Calculated properties

According to PET-OMat-S (machine-learned potential), Co5Al6 in Immm, No. 71 has a shear modulus (Hill average) of 97.54 GPa, a Young's modulus (Hill average) of 242.2 GPa, a Poisson's ratio (Hill average) of 0.242, a longitudinal speed of sound in a polycrystal of 7.192 km/s, a transverse speed of sound in a polycrystal of 4.198 km/s and an elastic Debye temperature of 598.0 K.

At the PET-MAD-S 1.6 (machine-learned potential) level, Zr2WAl in P4/mmm, No. 123 shows a shear modulus (Hill average) of 39.06 GPa, a Young's modulus (Hill average) of 104.9 GPa, an elastic constant C11 of 154.8 GPa, an elastic constant C12 of 95.03 GPa, an elastic constant C13 of 88.33 GPa and an elastic constant C33 of 147.1 GPa.

Experimentally, TiB (Pnma) has a Young's modulus of 371 GPa. At the PET-OMat-S (machine-learned potential) level, titanium monoboride in I4_1/amd, No. 141 shows a shear modulus (Hill average) of 165.5 GPa, a Young's modulus (Hill average) of 387.1 GPa, an elastic constant C11 of 381.1 GPa, an elastic constant C12 of 113.2 GPa, an elastic constant C13 of 95.76 GPa and an elastic constant C33 of 384.7 GPa.

According to DFT (PBEsol), CdGaAsSe in R3m, No. 160 (in the CdGaSbSe lattice) has a shear modulus (Hill average) of 24.36 GPa, a Young's modulus (Hill average) of 58.44 GPa, an elastic constant C11 of 64.26 GPa, an elastic constant C12 of 13.96 GPa, an elastic constant C13 of 13.64 GPa and an elastic constant C33 of 82.44 GPa.

According to PET-MAD-S 1.6+D3(BJ) (machine-learned potential), Cs4MgCdPb2 in C2/m, No. 12 has a shear modulus (Hill average) of 4.73 GPa, a Young's modulus (Hill average) of 12.10 GPa, a Poisson's ratio (Hill average) of 0.279, a longitudinal speed of sound in a polycrystal of 1.815 km/s, a transverse speed of sound in a polycrystal of 1.004 km/s and an elastic Debye temperature of 91.71 K.

According to PET-MAD-S 1.6 (machine-learned potential), Pt3PdIn2 in P4/mmm (remark: doubtful: the cell is unstable against strain in DFT) has a shear modulus (Hill average) of 41.51 GPa, a Young's modulus (Hill average) of 114.4 GPa, an elastic constant C11 of 186.9 GPa, an elastic constant C12 of 134.3 GPa, an elastic constant C13 of 142.5 GPa and an elastic constant C33 of 201.5 GPa.

According to MACE-MPA-0 (machine-learned potential), Co6Ag in C2/m, No. 12 has a shear modulus (Hill average) of 65.92 GPa, a Young's modulus (Hill average) of 174.3 GPa, a Poisson's ratio (Hill average) of 0.322, a longitudinal speed of sound in a polycrystal of 5.254 km/s, a transverse speed of sound in a polycrystal of 2.692 km/s and an elastic Debye temperature of 391.7 K.

According to r2SCAN meta-GGA, SnGe2 in C222_1, No. 20 has a shear modulus (Hill average) of 40.81 GPa, a Young's modulus (Hill average) of 96.47 GPa, a Poisson's ratio (Hill average) of 0.182, a Vickers hardness (empirical estimate) of 6.162 GPa and a longitudinal speed of sound in a polycrystal of 4.170 km/s.

At the PET-OMat-S (machine-learned potential) level, Hf3Sc3CoSb2 in P-62m, No. 189 shows a shear modulus (Hill average) of 46.28 GPa, a Young's modulus (Hill average) of 118.8 GPa, an elastic constant C11 of 153.8 GPa, an elastic constant C12 of 62.69 GPa, an elastic constant C13 of 69.63 GPa and an elastic constant C33 of 117.8 GPa.

At the PET-MAD-S 1.6 (machine-learned potential) level, Sr4AsBr5 in C2/m, No. 12 shows a shear modulus (Hill average) of 11.62 GPa, a Young's modulus (Hill average) of 28.89 GPa, a Poisson's ratio (Hill average) of 0.243, a longitudinal speed of sound in a polycrystal of 3.018 km/s, a transverse speed of sound in a polycrystal of 1.758 km/s and an elastic Debye temperature of 175.1 K.

At the PET-OMAD-S (machine-learned potential) level, Tl2PBi in I-42d, No. 122 shows a shear modulus (Hill average) of 13.37 GPa, a Young's modulus (Hill average) of 35.93 GPa, an elastic constant C11 of 49.53 GPa, an elastic constant C12 of 33.93 GPa, an elastic constant C13 of 32.49 GPa and an elastic constant C33 of 48.45 GPa.

According to MACE-MPA-0 (machine-learned potential), PbB2SnO6 in R-3, No. 148 has a shear modulus (Hill average) of 46.39 GPa, a Young's modulus (Hill average) of 121.9 GPa, an elastic constant C11 of 221.8 GPa, an elastic constant C12 of 79.16 GPa, an elastic constant C13 of 79.83 GPa and an elastic constant C33 of 115.6 GPa.

According to DFT-LDA, BaSrCu2S2F2 in P4mm has a shear modulus (Hill average) of 41.92 GPa, a Young's modulus (Hill average) of 108.7 GPa, an elastic constant C11 of 157.4 GPa, an elastic constant C12 of 46.76 GPa and an elastic constant C13 of 69.03 GPa.

According to DFT (PBEsol), antiperovskite Y3TlC has a shear modulus (Hill average) of 68.79 GPa, a Young's modulus (Hill average) of 162.3 GPa, an elastic constant C11 of 186.2 GPa, an elastic constant C12 of 33.70 GPa, an elastic constant C44 of 64.23 GPa and a Poisson's ratio (Hill average) of 0.180.

At the MACE-MPA-0 (machine-learned potential) level, PdB in I41/amd (on the lattice of CoB) shows a shear modulus (Hill average) of 194.8 GPa, a Young's modulus (Hill average) of 531.9 GPa, an elastic constant C11 of 732.0 GPa, an elastic constant C12 of 575.0 GPa, an elastic constant C13 of 591.8 GPa and an elastic constant C33 of 1017 GPa.

According to PET-OMat-S (machine-learned potential), Cd3SnMgSe5 in R3m, No. 160 has a shear modulus (Hill average) of 26.86 GPa, a Young's modulus (Hill average) of 69.52 GPa, an elastic constant C11 of 92.40 GPa, an elastic constant C12 of 37.02 GPa, an elastic constant C13 of 39.27 GPa and an elastic constant C33 of 91.09 GPa.

At the PET-OMat-S (machine-learned potential) level, MnRuPt2Ni2 in P2/m, No. 10 shows a shear modulus (Hill average) of 76.74 GPa, a Young's modulus (Hill average) of 199.2 GPa, a highest zone-centre vibration of the computed cell of 261.6 cm⁻¹, a Poisson's ratio (Hill average) of 0.298, a longitudinal speed of sound in a polycrystal of 4.399 km/s and a transverse speed of sound in a polycrystal of 2.361 km/s.

According to SevenNet-l3i5 (machine-learned potential), AlGaN2 in P-3m1 has a shear modulus (Hill average) of 122.4 GPa, a Young's modulus (Hill average) of 314.4 GPa, an elastic constant C11 of 471.5 GPa, an elastic constant C12 of 149.5 GPa, an elastic constant C13 of 103.2 GPa and an elastic constant C33 of 532.6 GPa.

According to SevenNet-l3i5 (machine-learned potential), BaMg2LaCu in P4/mmm, No. 123 has a shear modulus (Hill average) of 9.45 GPa, a Young's modulus (Hill average) of 25.43 GPa, an elastic constant C11 of 49.68 GPa, an elastic constant C12 of 9.88 GPa, an elastic constant C13 of 12.42 GPa and an elastic constant C33 of 86.66 GPa.

According to PET-OMat-S (machine-learned potential), CaNi3Si2 in P6/mmm, No. 191 has a shear modulus (Hill average) of 67.93 GPa, a Young's modulus (Hill average) of 172.8 GPa, an elastic constant C11 of 188.6 GPa, an elastic constant C12 of 72.00 GPa, an elastic constant C13 of 90.91 GPa and an elastic constant C33 of 275.0 GPa.

At the PET-OMat-S (machine-learned potential) level, Rb2TiBr4I2 in C2/m, No. 12 shows a shear modulus (Hill average) of 2.33 GPa, a Young's modulus (Hill average) of 6.27 GPa, a Poisson's ratio (Hill average) of 0.343, a longitudinal speed of sound in a polycrystal of 1.611 km/s, a transverse speed of sound in a polycrystal of 0.787 km/s and an elastic Debye temperature of 77.75 K.

According to MACE-MPA-0 (machine-learned potential), Fe5RuPd4 in Cmmm, No. 65 has a shear modulus (Hill average) of 73.50 GPa, a Young's modulus (Hill average) of 191.9 GPa, a Poisson's ratio (Hill average) of 0.306, a longitudinal speed of sound in a polycrystal of 5.209 km/s, a transverse speed of sound in a polycrystal of 2.755 km/s and an elastic Debye temperature of 382.1 K.

According to MACE-MPA-0 (machine-learned potential), MoWC2 in P-6m2, No. 187 has a shear modulus (Hill average) of 198.8 GPa, a Young's modulus (Hill average) of 516.4 GPa, an elastic constant C11 of 683.6 GPa, an elastic constant C12 of 262.6 GPa, an elastic constant C13 of 279.8 GPa and an elastic constant C33 of 866.2 GPa.

According to MACE-MPA-0 (machine-learned potential), Ti2Rh4Ni2B in I4/mmm, No. 139 has a shear modulus (Hill average) of 90.56 GPa, a Young's modulus (Hill average) of 240.1 GPa, an elastic constant C11 of 387.4 GPa, an elastic constant C12 of 151.9 GPa, an elastic constant C13 of 163.8 GPa and an elastic constant C33 of 334.5 GPa.

At the HSE06 hybrid DFT level, IrRh6In in P4/mmm, No. 123 shows a shear modulus (Hill average) of 140.5 GPa, a Young's modulus (Hill average) of 357.4 GPa, an elastic constant C11 of 420.9 GPa, an elastic constant C12 of 189.8 GPa, an elastic constant C13 of 185.5 GPa and an elastic constant C33 of 391.3 GPa.

According to DFT (PBEsol), MoNi3 in Pm-3n, No. 223 has a shear modulus (Hill average) of 42.21 GPa, a Young's modulus (Hill average) of 120.0 GPa, an energy relative to the Pmmn structure of 67.72 meV/atom and a Poisson's ratio (Hill average) of 0.421.

At the SevenNet-l3i5 (machine-learned potential) level, Ag3AuSe2 in R32, No. 155 shows a shear modulus (Hill average) of 7.19 GPa, a Young's modulus (Hill average) of 20.57 GPa, an elastic constant C11 of 55.36 GPa, an elastic constant C12 of 40.22 GPa, an elastic constant C13 of 38.66 GPa and an elastic constant C33 of 126.9 GPa.

At the DFT-LDA level, Ti2MnFe in Pm-3m, No. 221 (remark: doubtful) shows a shear modulus (Hill average) of 89.61 GPa, a Young's modulus (Hill average) of 236.5 GPa, a highest zone-centre vibration of the computed cell of 367.6 cm⁻¹, a magnetocrystalline anisotropy (positive for an easy axis) of 0.000 meV/atom, a magnetocrystalline anisotropy per volume (positive for an easy axis) of 0.000 MJ/m³ and an orbital moment of the most magnetic element of 0.008 μB.

At the PET-OMat-S (machine-learned potential) level, Ta3W in Immm, No. 71 shows a shear modulus (Hill average) of 55.70 GPa, a Young's modulus (Hill average) of 153.3 GPa, a Poisson's ratio (Hill average) of 0.376, a longitudinal speed of sound in a polycrystal of 4.053 km/s, a transverse speed of sound in a polycrystal of 1.807 km/s and an elastic Debye temperature of 233.0 K.

According to MACE-MPA-0 (machine-learned potential), SrMnZnAs in P4/nmm has a shear modulus (Hill average) of 21.15 GPa, a Young's modulus (Hill average) of 56.43 GPa, an elastic constant C11 of 96.99 GPa, an elastic constant C12 of 36.33 GPa, an elastic constant C13 of 36.69 GPa and an elastic constant C33 of 96.33 GPa.

At the r2SCAN meta-GGA level, InGa2Al3As6 in P3m1 (on the lattice of InGa2Al3P6) shows a shear modulus (Hill average) of 40.44 GPa, a Young's modulus (Hill average) of 108.3 GPa, an elastic constant C11 of 171.7 GPa, an elastic constant C12 of 89.24 GPa and an elastic constant C13 of 69.60 GPa.

According to PET-OMat-S (machine-learned potential), Ir5Si3 in Cmmm has a shear modulus (Hill average) of 121.5 GPa, a Young's modulus (Hill average) of 316.9 GPa, a Poisson's ratio (Hill average) of 0.304, a longitudinal speed of sound in a polycrystal of 5.221 km/s, a transverse speed of sound in a polycrystal of 2.773 km/s and an elastic Debye temperature of 385.3 K.